Computed values

Cleavage fracture on a (111) plane decorated with Pt_Rh substitutional defects in Rh [Fm3̄m, no. 225] (Pt areal density 4.0 nm⁻², i.e. 1 per 4 in-plane primitive cells, uncharged cell, interlayer spacing 2.19 Å at the cut) was studied in r2SCAN (remark: not checked against measurements; r2SCAN probably overstates the clean faces' magnetism), where its Griffith work of fracture after relaxation (both fracture surfaces together) equals 4.30 J m⁻².

The ligand transfer F* + SiCl4 → Cl* + SiFCl3, which hands Cl to a top Hf atom (originally bonded to 6 F; already with 1 Cl in place of as many F) on HfF₄(100) facet (surface unit cell of 1.52 nm²) was studied in r2SCAN+rVV10, where its Cl-Hf separation at the saddle point (bond formed in the reaction) equals 2.66 Å, its Si-F separation at the saddle point (bond formed in the reaction) equals 1.86 Å, its interatomic Si-Cl distance in the activated complex (bond cleaved by the reaction) equals 2.38 Å and its ν_imag of the transition state (lower bound) equals 74 cm-1.

The fluorine-fluorine pair (FO–FO) in sinoite (N₂OSi₂) (charge -1, spin 1/2, about Cs symmetry, nucleus: N with 3 Si at 1.72 to 1.77 Å, 1.77 Å from the atom with the most spin, mean of 2 alike) was studied in PBEsol on HSE06 geometries (remark: this charge is never the stable one), where its isotropic part of the nitrogen-14 hyperfine tensor equals 17.7 MHz, its nitrogen-14 anisotropic hyperfine parameter (A∥ − a)/2 equals 1.62 MHz, its ¹⁴N nuclear quadrupole coupling constant equals -2.30 MHz and its Voronoi spin population of the atom equals 0.041 electrons.

Within rev-vdW-DF2, a parallel bilayer of CdI2-type ZnCl2 in AbC BcA stacking (sites lettered from the bottom, anions in capitals) (remark: not checked against measurements) is found to have a valence band edge Ev relative to the vacuum above the top surface of -7.946 eV and a conduction band minimum relative to the top vacuum level of -3.680 eV.

the reaction WOF4* + Si* → WOF3* + SiF* on Si-terminated tetragonal WSi2(112) precovered with 12.9 O per nm² (1.24 nm² surface supercell) was studied in RPBE//rev-vdW-DF2 (remark: the surface itself rearranges; it may split as it lands; the layer rearranges into a higher form than its reference, and a lower one may exist; the barrier may be too high, as the path starts above the reactants' lowest state; may include a further rebuilding of the surface), where its reaction barrier referenced to the separately adsorbed reactants equals 2.67 eV.

An H atom (neighbours Ga at 1.67 Å (which has 3 O), Zn at 1.75 Å (3 O); nearest O at 2.79 and 2.94 Å) at an O vacancy holding one H (charge 0; as H on metal; the missing O was bonded to 2 Ga and 1 Zn; nearest metals Ga at 2.0 Å, Zn at 2.0 Å, Ga at 2.1 Å, Ga at 3.4 Å and Zn at 3.9 Å) in amorphous In-Ga-Zn oxide (In:Ga:Zn = 1:3:2) was studied in HSE06 on r2SCAN geometries (remark: not checked against measurements; a learned potential made the glass; this form is never the stable one in HSE06), where its ¹H a_iso equals 44.1 MHz, its smallest-magnitude principal value of the ¹H hyperfine tensor equals 37.7 MHz, its ¹H hyperfine coupling tensor principal component (intermediate in magnitude) equals 39.2 MHz and its largest-magnitude eigenvalue of the ¹H hyperfine matrix equals 55.6 MHz.

Within r2SCAN molecular dynamics, the recoil ejection of H from the surface of Si(111), with one H on each top Si atom, then modified (added HCl: 5.2 per nm²) (kick along the outward normal to the H atom, which has 1 H-Si bond to the surface and lies 2.27 Å below the highest atom, 1.15 nm² cell at 0 K, one trajectory after a recoil of 4.203 eV) is found to have a peak retarding force on the recoiling hydrogen atom of 2.67 eV/Å, an upward displacement of the H atom at maximum force of 1.15 Å, a polar angle of the outgoing velocity as the H comes free of 44 degrees, a lateral translational energy of H upon detachment from the surface of 0.16 eV, a slab kinetic energy as the H atom clears the surface of 0.14 eV and a largest slab-atom displacement at the moment the ejected H comes clear of 0.53 Å.

Within r2SCAN, Re solute in Si₂Ti [Cmcm, no. 63] (chemical-potential range limited by precipitation of the pure elements or by vacancies forming spontaneously, without other compounds as competing phases) (remark: not checked against measurements) is found to have an equilibrium activation energy for diffusion by the interstitial mechanism, relative to its most stable site (Ti-rich limit) of 5.24 eV and an equilibrium activation energy for diffusion by the interstitial mechanism, relative to its most stable site (Si-rich limit) of 5.06 eV.

An H atom (of a hydroxyl; nearest O at 0.972 and 2.18 Å; its O has Zn at 2.07 Å (which has 4 O), In at 2.18 Å (6 O), In at 2.38 Å (5 O)) at interstitial H (charge -1; as a hydroxyl; nearest metals Zn at 2.5 Å, In at 2.5 Å, Zn at 2.5 Å, Zn at 2.6 Å and In at 2.7 Å) in amorphous In-Ga-Zn oxide (In:Ga:Zn = 2:1:3) was studied in r2SCAN (remark: such values missed their lab check, which had only other elements; a learned potential made the glass; it may ionize in a larger cell; metals trap two of the electrons, and in HSE06 such forms are almost never as stable as charge +1), where its C_Q(²H) equals 0.277 MHz and its quadrupole asymmetry parameter η equals 0.02.

Mo diffusion along the coincidence interface of Ru(0001) with β-Si3N4(0001) (periodic interface cell with 25:3 surface cells, 30° between the lattices, Si₃N₄ strain 2.6% × 2.6%) was studied in RPBE (remark: the same calculation in r2SCAN missed its lab check; an idealized interface), where its energy of substitutional Mo relative to the lowest-energy Mo configuration there equals 0.00 eV, its relative energy of the substitutional Mo–vacancy pair on Ru sites, referenced to the most stable Mo state there equals 1.08 eV and its energy penalty for Mo as an interstitial or interstitialcy relative to its most stable state there equals 1.69 eV.

Within r2SCAN, an O atom (bonded to 3 Ga; 2.69 Å from the defect) at an O vacancy holding two H (charge +2; as one H on metal and a hydroxyl; the missing O was bonded to 2 Ga and 1 Zn; nearest metals Ga at 1.8 Å, Ga at 2.1 Å, Zn at 2.5 Å, Ga at 2.9 Å and Ga at 3.1 Å) in amorphous Ga-Zn-O with Ga:Zn = 5:1 (remark: such values missed their lab check; a learned potential made the glass) is found to have a C_Q(¹⁷O) of 6.36 MHz and a quadrupole asymmetry parameter η of 0.45.

Within transition-state theory with Eckart tunneling on ωB97M-V//ωB97X-D3(BJ), the gas-phase ligand exchange MoOCl₃ + (CH₃)₂NNH₂ → MoO(CH₃N(CH₃)NH)Cl₂ + HCl (remark: this method missed its lab check on rates; overstated, as the saddle lies below the reactants) is found to have a log10 of the high-pressure-limit rate constant (cm³ molecule⁻¹ s⁻¹) at 100 °C of -13.1, a log10 of the high-pressure-limit rate constant (cm³ molecule⁻¹ s⁻¹) at 200 °C of -13.8, a log10 of the high-pressure-limit rate constant (cm³ molecule⁻¹ s⁻¹) at 300 °C of -14.1 and a log10 of the high-pressure-limit rate constant (cm³ molecule⁻¹ s⁻¹) at 400 °C of -14.4.

Within r2SCAN, an O atom (bonded to 4 Ga; 3.61 Å from the defect) at an O vacancy holding two H (charge 0; as two H on metals; the missing O was bonded to 3 Ga; nearest metals Ga at 1.9 Å, Ga at 1.9 Å, Ga at 2.1 Å, Ga at 3.1 Å and Ga at 3.6 Å) in amorphous In-Ga-O with In:Ga = 1:5 (remark: not checked against measurements; a learned potential made the glass; with the core hole its sign may differ) is found to have an initial-state O 1s core-level binding energy shift relative to the O average in the defect-free film of 0.47 eV and an initial-state O 1s core-level binding energy shift relative to the same atom in the defect-free structure of 0.14 eV.

the reactant complex (RC) for the ligand-exchange reaction TaH₂Cl₃ + BH₃ → TaH₃Cl₂ + BH₂Cl in the gas phase (spin singlet) was studied in ωB97M-V//ωB97X-D3(BJ) (remark: not checked against measurements), where its ΔH_298 with respect to the isolated reactants equals -168.9 kJ/mol.

The reaction SiH2Cl2(g) → SiH2Cl* + Cl* (dissociative adsorption; SiH2Cl goes to the P atom and Cl to the Ge atom) at the two atoms of one dimer (bare Ge and bare P) on otherwise H-covered Ge(001)-2×1 (2.56 nm² cell) was studied in HSE06-D3(BJ)//r2SCAN+rVV10 (remark: not checked against measurements), where its ΔE_ads before reaction (negative if bound) equals -0.57 eV and its energy change on going from the separated reactants to the product equals -0.50 eV.

the intermediate in the aqueous cleavage of the Si-H bond of SiH(SiH3)2-H (a cluster model of silicon) by F⁻ (no further explicit waters, etchant at 1 mol/L, associative path; at this point: adduct) was studied in B3LYP-D4/C-PCM, where its r(Si–H_leaving) equals 1.497 Å, its new-bond length d(Si–F) equals 1.795 Å and its entering group–reaction centre–leaving group bond angle equals 90 degrees.

Within r2SCAN+rVV10, a C atom (in C4H10AlO; bonded to H, O and 2 C) of the adsorbed product of the step AlMe2(OiPr) → AlMe(OiPr)* + Me* on pristine TiN (100) facet (adsorbed at a surface density of 0.86 × 10¹⁴ per cm²) (remark: the program warned about the relaxation's electronic state; the product may have lower forms) is found to have a C-H bond distance of 1.10 Å, a C-O bond distance of 1.42 Å, a bond distance R(C–C) of 1.52 Å and a height h above the top non-H atom of the adsorbate-free slab of 3.0 Å.

Within PBEsol, ZrO₂ (polar orthorhombic Pca2₁) doped with La on 6.25% of the cation sublattice and charge-balanced by vacancies on 1.56% of O sites ((001) layer, +1% biaxial strain, one quasi-random Zr₃₀La₂O₆₃ structure, lowest polarization-inversion path found with no constraint on the path, 32 formula units) (remark: not checked against measurements) is found to have an activation barrier for ferroelectric switching of 16.6 meV per formula unit.

The sulfur-boron pair (SC–BC) in 4H-CSi (4H polytype, charge 0, spin 1/2, on the hexagonal site of C and the quasi-cubic site of C, about C1 symmetry, nucleus: B with 4 Si at 1.87 to 1.92 Å, part of the defect, 4.82 Å from the atom with the most spin) was studied in PBEsol on HSE06 geometries (remark: probably depends on the cell's size), where its isotropic ¹¹B hyperfine coupling constant equals 0.01 MHz, its ¹¹B anisotropic hyperfine constant b (A∥ = a + 2b) equals 0.10 MHz, its CQ(¹¹B) equals -0.19 MHz and its Voronoi spin population of the atom equals 0.001 electrons.

Within DD-PBE0 on HSE06 geometries, the yttrium-tantalum pair (YHf–TaHf) in HfO₂ [Pca2₁, no. 29] (charge -1, spin 1/2, about C1 symmetry, nucleus: O with 3 Hf at 2.13 to 2.25 Å and 1 Ta at 2.14 Å, 2.14 Å from the atom with the most spin) (remark: the electron may be partly the host's own; the sign means little, as η is near 1) is found to have a ¹⁷O quadrupolar coupling constant CQ of 1.02 MHz.

cyclo-CH₂CH₂CH₂CHCH adsorbed on the Al/Ru-terminated RuAl(110) surface was studied in detailed balance with unit sticking on rev-vdW-DF2 (remark: this method missed its lab check on binding energies), where its common logarithm of the desorption rate coefficient k_des in s⁻¹ at 200 °C equals 2.7, its common logarithm of the desorption rate coefficient k_des in s⁻¹ at 300 °C equals 5.3 and its common logarithm of the desorption rate coefficient k_des in s⁻¹ at 400 °C equals 7.1.

Within r2SCAN, an H atom (neighbours Zn at 1.66 Å (which has 3 O), In at 1.89 Å (4 O); nearest O at 2.61 and 2.66 Å) at an O vacancy with one H 2.6 Å away (charge +1; as H on metal; the missing O was bonded to 1 In and 3 Zn; the metals nearest to the vacant site are Zn at 2.4 Å, Zn at 2.6 Å, Zn at 2.7 Å, In at 2.9 Å and Zn at 3.1 Å) in amorphous In-Zn oxide (In:Zn = 1:5) (remark: such values missed their lab check, which had only other elements; a learned potential made the glass; includes a lasting rearrangement of the glass) is found to have a C_Q(²H) of 0.065 MHz and a quadrupole asymmetry parameter η of 0.37.

Within PBEsol, substitutional Mg on the Pt site at the 1/2⟨110⟩ 60° dislocation in Pt [Fm3̄m, no. 225] (slip vector 1/2⟨110⟩ on (111), line sense along ⟨110⟩, one defect per 8.3 Å of dislocation length) is found to have a shortest bond length of Mg at the dislocation core of 2.67 Å, a net charge of Mg at the dislocation core from Löwdin population analysis of 1.15 e, a lowest-energy site to core center distance of 2.1 Å and an excess Voronoi volume of the lowest-energy site, evaluated in the undecorated dislocation core of 7.7 %.

An O atom (bonded to 2 In and 2 Zn; 3.18 Å from the defect) at an O vacancy with one H 3.8 Å away (charge -1; as H on metal; the missing O was bonded to 1 In, 1 Ga and 2 Zn; the metals nearest to the vacant site are Zn at 1.6 Å, In at 1.6 Å, Zn at 2.1 Å, Zn at 2.4 Å and Ga at 2.9 Å) in amorphous InGaZnO_x (In/Ga/Zn molar ratio 1/1/4) was studied in r2SCAN (remark: not checked against measurements; a learned potential made the glass; it may ionize in a larger cell; metals trap two of the electrons, and in HSE06 such forms are almost never as stable as charge +1; without the cell's charged background, about 0.2 eV higher per unit of positive charge; with the core hole its sign may differ), where its initial-state O 1s core-level binding energy shift relative to the O average in the defect-free film equals -0.05 eV and its initial-state O 1s core-level binding energy shift relative to the same atom in the defect-free structure equals -0.01 eV.

Within LDA, monoclinic (P21/c) Hf0.5Zr0.5O2 with Y on 3.12% of the cation sites and P on 3.12% of the cation sites (stress-free, one quasi-random Hf15Zr15YPO64 cell) (remark: not checked against measurements) is found to have a shortest pseudocubic lattice parameter of 5.091 Å, an intermediate edge length of the pseudocubic cell of 5.137 Å and a longest cell edge in the pseudocubic setting of 5.257 Å.

Within PBEsol ΔSCF on r2SCAN+rVV10 geometries, a Mo atom (in Cl2MoO; bonded to O and 2 Cl, and to 3 Si and 2 Co of the surface) of reacted MoOCl4 (split into Cl2MoO (on Co and Si), Cl (on Si) and Cl (on Co and Si)) on adsorbate-free (111) surface of CoSi₂ with Si/Co/Si as its top three atomic layers (adsorbed at a surface density of 0.91 × 10¹⁴ per cm²) (remark: its lab check passed, but had no case like this; its calibration, in a metal, may not carry over; other products may be lower; less sure for a transition metal in a compound) is found to have an EB(Mo 3d5/2) (EF = 0, calibrated to one experimental line) of 228.33 eV.

gaseous BOF2 (name: difluorooxoboron) was studied in binary-encounter-Bethe (BEB) theory on G0W0 levels//ωB97X-D3(BJ) (remark: not checked against measurements), where its electron-impact TICS at 200 eV equals 4.61 Å², its electron-impact TICS at 500 eV equals 3.06 Å² and its electron-impact TICS at 1000 eV equals 1.95 Å².

Within r2SCAN on r2SCAN+rVV10 geometries, 2H-MoTe2 (P63/mmc) with W on 4.17% of the Mo sites (5.4×10²⁰ cm⁻³) (bulk layered crystal, periodic array of neutral dopants, at the undoped r2SCAN+rVV10 lattice, no spin-orbit coupling) (remark: not checked against measurements) is found to have an rms electron–impurity matrix element times supercell volume at momentum transfer 0.59 Å⁻¹, 0.02 eV from the band edge of 4 eV Å³.

Within rev-vdW-DF2//r2SCAN+rVV10, a neutral N atom on Ge's site in clean Ge(001)-2×1 with −3.0% in-plane biaxial strain (surface cell area 1.20 nm²) (remark: r2SCAN+rVV10 missed its lab check; includes a rearrangement of the surface; may include the trapping of the dopant's carrier) is found to have an energy of the atom in the second layer relative to the ninth layer of -1.28 eV and a layer-9-to-layer-3 segregation energy, beneath-dimer-row position, negative values favour segregation of -1.02 eV.

an added cobalt atom in amorphous SiO₂ with OH/Si = 1/6 (charge state +3, EF at midgap, averaged over the lowest-energy site of each cell) was studied in DD-PBE0 on r2SCAN geometries (remark: not checked against measurements; the glass is a bond-switching model; charge or spin leaves the guest in some cells; an electronic state is unsure; this method may prefer other sites), where its solution energy relative to a free Co atom equals 2.62 eV.

Within HSE06, H_i point defect near the interface of a-La₂O₃ on a-SiO₂ (a-La₂O₃, 2.8 Å from interface 1, neighbours 1 La + 1 O at q = +1, 4 La at q = -1, EF = VBM of a-La₂O₃, μ from the H₂ molecule) (remark: one site in one model; the H stays a proton, with its electrons on the stack's own atoms; not checked against measurements) is found to have a formation energy of the 0 charge state of 0.97 eV.

Within HSE06, substitutional potassium on the germanium site (KGe) in zinc blende Ge₀.₅Si₀.₅ (remark: not converged with the cell's size; a charge may not be stable) is found to have a (0/+) donor level above the valence band of 0.00 eV and a (0/+) donor level below the conduction band of 1.09 eV.